Calculated properties

[PBEsol+DMFT] ZrVC in C2/m: calculated band gap E_g = 0.00 eV
[M06-SX] Mg4S2SeTe in I-42m, No. 121 (remark: doubtful): hole eff. mass (directional harmonic avg.) = 0.950 mₑ
[WC+U] NiO in R-3m, No. 166: highest spin magnetic moment among all atomic sites = 1.729 μB; vs experimental value: ordered moment 2 μB (rhombohedral, for Ni, neutron diffraction)
[EAM (force field)] Ti6AgAu in Pm-3, No. 200: mean atomic volume = 18.4 Å3/atom
[PBEsol+D3(BJ)] MgZn5S4Se2 in P3m1, +2% biaxial strain in the (0001) plane: E_strain = 6.898 meV/atom, avg. in-plane stress (+ = tension) = 2.660 GPa
[r2SCAN] InGa2P2Sb in Cm, No. 8: E_form = -0.35 eV/atom
[r²SCAN+rVV10] NiAs-type BeSe: calculated band gap E_g = 0.73 eV; vs experimental value: BeSe (adamantine, F-43m): band gap 4.3 eV (300 K)
[MACE-MPA-0+D3(BJ) (machine-learned potential)] MgIn2SnAs4 in I-42m, No. 121, at 0.5 GPa: mean atomic volume = 27.9 Å3/atom
[PBEsol] ZnPbSn2P3Sb in P1, No. 1, +0.5% biaxial strain in the (100) plane: frequency of the lowest Γ-point optical mode (negative values denote imaginary frequencies) = 50.42 cm-1
[SevenNet-l3i5 (machine-learned potential)] LaTlSSe in P-6m2: frequency of the lowest Γ-point optical mode (negative values denote imaginary frequencies) = 27.31 cm-1
[r2SCAN] Sn2C9Si in P3m1, No. 156: E_form = 1.05 eV/atom
[r2SCAN] TaRh2B4 in Immm, +1.5% uniaxial strain along [001]: cell parameter a = 3.116 Å, b-axis lattice constant = 3.263 Å, lattice parameter c = 13.11 Å, theoretical density = 10.72 g/cm3, average distance from each atom to its closest neighbor = 2.029 Å, smallest first-neighbour distance of boron = 1.828 Å
[SevenNet-l3i5+D3(BJ) (machine-learned potential)] K2TaBiO6 in Fm-3m, No. 225 (remark: without LO-TO splitting): top zone-centre optical mode = 837 cm-1
[PET-MAD-S 1.6 (machine-learned potential)] CaMgZnAl in F-43m, at 1.5 GPa: mean atomic volume = 20.5 Å3/atom
[SOGGA] AlNbO4 in P2/c, No. 13 (remark: doubtful): hole eff. mass (directional harmonic avg.) = 2.032 mₑ
[r2SCAN] monoclinic HfO2, +3.38% shear strain between [001] and [010]: average distance from each atom to its closest neighbor = 2.071 Å, smallest first-neighbour distance of oxygen = 2.034 Å